First-principles data

At the HSE level, HfZr3O8 (P-4m2, #115) (biaxial ε∥ = -1.6%, (001) plane) shows a theoretical energy band gap of 5.92 eV. At the r2SCAN0 level, Cd3HgTe4 (R3m, #160) shows a theoretical energy band gap of 1.71 eV. Experimentally, Cd0.75Hg0.25Te (alloy, F-43m) has an optical gap of 1.03 eV (film, electrodeposited, annealed at 300 C, optical absorption). At the revPBE level, SrCuSb (P63/mmc, #194) (+1% uniaxial deformation along [0001]) (remark: doubtful: the gap is so narrow that the bands may be crossed or inverted) shows a theoretical energy band gap of 0.11 eV. According to HSE06@PBE, MgSnO2 (P21/m, #11) has a theoretical energy band gap of 2.60 eV.